Calculated properties

DD-r2SCAN run on Si, substitutional S impurity adjacent to a substitutional Sn impurity (SSi–SnSi), M_tot = 0 μ_B at q = +2, M_tot = 1 μ_B at q = +1 (remark: other motions may carry the capture; such barriers missed their lab check, and real ones can be far lower) finished: Marcus barrier for electron capture in charge state +2 = 2.16 eV
r2SCAN run on baddeleyite-type HfO₂, Hf-site In adjacent to an O-site vacancy (InHf–VO), 3-coordinate O site, mean O–Hf bond length 2.08 Å, spin-only moments 0 μB (charge -1) and 1 μB (charge -2) (remark: one charge would lose its carrier to a band; from an extrapolated curve; such barriers missed their lab check, and real ones can be far lower) finished: Marcus barrier for electron capture in charge state -1 = 0.22 eV